DFT results

## Au (001)/HfO2 (210) (polar orthorhombic hafnia type)
r2SCAN+rVV10 with HSE06 band edges results
E_c − E_F at the interface: 3.29 eV
experiment: Au on HfO2: Schottky barrier for electrons 3.7 eV (film, internal photoemission)

## Ag (100) (Fm-3m) on PrScO3 (101) (Pnma), coincidence cell 3
r2SCAN+rVV10 with HSE06 band edges results
remark: this method failed a lab check: a barrier's change between two metals on one substrate; 4f levels left out
E_c − E_F at the interface: 3.27 eV
E_F − E_v at the interface: 2.79 eV

## Cu (100) (Fm-3m) on CdUO4 (010) (Cmmm)
r2SCAN+rVV10 with HSE06 band edges results
remark: this method failed a lab check: a barrier's change between two metals on one substrate
E_c − E_F at the interface: 0.794 eV
E_F − E_v at the interface: 2.71 eV

## Fm-3m TiN(100) on Pa-3 PtP2(100)
r2SCAN+rVV10 with HSE06 band edges results
remark: this method failed a lab check: a barrier's change between two metals on one substrate
E_c − E_F at the interface: 1.50 eV
E_F − E_v at the interface: 0.260 eV

## Ag (100) (Fm-3m) on Ag2SiS3 (001) (P2_1/c)
r2SCAN+rVV10 with HSE06 band edges results
remark: this method failed a lab check: a barrier's change between two metals on one substrate
E_c − E_F at the interface: 0.948 eV
E_F − E_v at the interface: 1.56 eV

## Fm-3m Al(110) on I4/mmm Ca4Bi2O(001), fit 2
r2SCAN+rVV10 with HSE06 band edges results
remark: this method failed a lab check: a barrier's change between two metals on one substrate
E_c − E_F at the interface: 0.735 eV
E_F − E_v at the interface: 0.188 eV

## MoSi2 (101) (I4/mmm) on YPO4 (100) (I4_1/amd)
r2SCAN+rVV10 with HSE06 band edges results
remark: this method failed a lab check: a barrier's change between two metals on one substrate
E_c − E_F at the interface: 2.97 eV
E_F − E_v at the interface: 4.90 eV

## Ag (111) (Fm-3m) on CaMg2As2 (0001) (P-3m1), coincidence cell 2
r2SCAN+rVV10 with HSE06 band edges results
remark: this method failed a lab check: a barrier's change between two metals on one substrate
E_c − E_F at the interface: 1.13 eV
E_F − E_v at the interface: 0.717 eV

## Cmc21 WP2(021) on P-4m2 InGaSb2(100) [zincblende (110)]
r2SCAN+rVV10 with HSE06 band edges results
remark: this method failed a lab check: a barrier's change between two metals on one substrate
E_c − E_F at the interface: -0.120 eV
E_F − E_v at the interface: 0.232 eV

## Bi (0001)/zircon-structured YVO4 (100)
r2SCAN+rVV10 with HSE06 band edges results
E_c − E_F at the interface: 0.331 eV

## ScAl3 (100) (Pm-3m) on MgGeP2 (001) (I-42d)
r2SCAN+rVV10 with HSE06 band edges results
remark: this method failed a lab check: a barrier's change between two metals on one substrate
E_c − E_F at the interface: 1.33 eV
E_F − E_v at the interface: 0.752 eV

## Ni2Si/BAs (001)
r2SCAN with HSE06 band edges results
remark: this method failed a lab check: a barrier's change between two contacts on one III–V crystal; this method failed a lab check: a barrier's change between two nitrides or other such compounds on Si or Ge
E_c − E_F at the interface: 1.31 eV
E_F − E_v at the interface: 0.455 eV

## TiAl (101) (P4/mmm) on Ga2O3 (0001) (R-3c)
r2SCAN+rVV10 with HSE06 band edges results
remark: this method failed a lab check: a barrier's change between two metals on one substrate
E_c − E_F at the interface: 0.706 eV
E_F − E_v at the interface: 3.93 eV

## SmRh (111) (Pm-3m) on YOF (0001) (R-3m)
r2SCAN+rVV10 with HSE06 band edges results
remark: this method failed a lab check: a barrier's change between two metals on one substrate; 4f levels left out
E_c − E_F at the interface: 2.01 eV
E_F − E_v at the interface: 4.65 eV

## Hf (0001) (P6_3/mmc) on SrBi2Ta2O9 (110) (Cmc2_1)
r2SCAN+rVV10 with HSE06 band edges results
remark: this method failed a lab check: a barrier's change between two metals on one substrate
E_c − E_F at the interface: 0.0845 eV
E_F − E_v at the interface: 3.65 eV

## Pt (111)/B-type pentoxide-structured Ta2O5 (111)
r2SCAN+rVV10 with HSE06 band edges results
E_c − E_F at the interface: 1.88 eV
experiment: Pt on Ta2O5: Schottky barrier for electrons 0.7 eV (film, in Pt/Ta2O5/HfO2-x/Ti memristor stack)

## Fm-3m Cu(110) on P2/c Lu2WO6(100), fit 3
r2SCAN+rVV10 with HSE06 band edges results
remark: this method failed a lab check: a barrier's change between two metals on one substrate
E_c − E_F at the interface: 0.655 eV
E_F − E_v at the interface: 4.09 eV

## ZrMo2 (111) (Fd-3m) on In4Te3 (010) (Pnnm), coincidence cell 2
r2SCAN+rVV10 with HSE06 band edges results
remark: this method failed a lab check: a barrier's change between two metals on one substrate
E_c − E_F at the interface: 0.145 eV
E_F − E_v at the interface: 0.322 eV

## Al (100) (Fm-3m) on AcOCl (001) (P4/nmm)
r2SCAN+rVV10 with HSE06 band edges results
remark: this method failed a lab check: a barrier's change between two metals on one substrate
E_c − E_F at the interface: 2.23 eV
E_F − E_v at the interface: 3.46 eV

## Cr (110) (Im-3m) on CsGeI3 (11-20) (R3m)
r2SCAN+rVV10 with HSE06 band edges results
remark: this method failed a lab check: a barrier's change between two metals on one substrate
E_c − E_F at the interface: 0.748 eV
E_F − E_v at the interface: 0.320 eV

## YSi2 (10-10) (P6/mmm) on Ba2SnO4 (001) (I4/mmm)
r2SCAN+rVV10 with HSE06 band edges results
remark: this method failed a lab check: a barrier's change between two metals on one substrate
E_c − E_F at the interface: 0.331 eV
E_F − E_v at the interface: 4.09 eV

## Pt (111) (Fm-3m) on Bi2O2Se (101) (I4/mmm), coincidence cell 4
r2SCAN+rVV10 with HSE06 band edges results
remark: this method failed a lab check: a barrier's change between two metals on one substrate
E_c − E_F at the interface: 0.0712 eV
E_F − E_v at the interface: 0.877 eV

## Au (111)/cubic perovskite-structured KTaO3 (110)
r2SCAN+rVV10 with HSE06 band edges results
E_c − E_F at the interface: 0.197 eV

## ML MoS2/V (100)
r2SCAN+rVV10 with HSE06 band edges results
remark: the sheet didn't stay whole; this method failed a lab check: a barrier's change between two contacts, against spectra
E_c − E_F at the interface: 1.27 eV
E_F − E_v at the interface: 0.804 eV